First-principles data

| compound | symmetry | method | excess of the smallest direct bandgap over the fundamental bandgap at the DD-r2SCANH level [eV] |
|---|---|---|---|
| BeCdGe2P4 | I-4 | DD-r2SCANH with spin-orbit coupling | 0.30 |
| InGa3Se4 | P3m1 | DD-r2SCANH with spin-orbit coupling | 0.00 |
| NaNbO3 | R3c | DD-r2SCANH with spin-orbit coupling | 0.00 |
| KZn4P3 | R-3m | DD-r2SCANH with spin-orbit coupling | 0.27 |